Si-doped MgZnO$_{2}$ (Pmc2₁) with 3.12% of the Mg sites replaced by Si (6.6×10²⁰ cm⁻³) (ordered alloy, periodic dopants in charge state q = 0, undoped lattice parameters from r2SCAN, w/o SOC) was studied in TASK on r²SCAN geometries (remark: the same calculation in HSE06 missed its lab check), where its conductivity effective mass along a for the undoped host with rigid bands filled to the same electron concentration equals 0.502 mₑ, its b-axis optical mass m*$_{opt}$ (undoped host, rigid bands, same electron concentration) equals 0.531 mₑ and its c-axis optical effective mass of the undoped host at the same electron density in the rigid-band approximation equals 0.513 mₑ. β-Ga$_{2}$O$_{3}$ (C2/m) with 4.17% Ta occupancy of the Ga sublattice (N_Ta = 1.6×10²¹ cm⁻³) (r2SCAN cell dimensions of the dopant-free crystal, periodic neutral dopants on 6-coordinate sites with O ligands, local point group m, spin-orbit effects excluded) was studied in LAK on r²SCAN geometries (remark: the same calculation in HSE06 missed its lab check), where its conductivity effective mass along a for the undoped host with rigid bands filled to the same electron concentration equals 0.498 mₑ, its b-axis optical mass m*$_{opt}$ (undoped host, rigid bands, same electron concentration) equals 0.478 mₑ and its optical mass for E ⊥ ab in the rigid-band model of the undoped crystal at matched electron density equals 0.475 mₑ.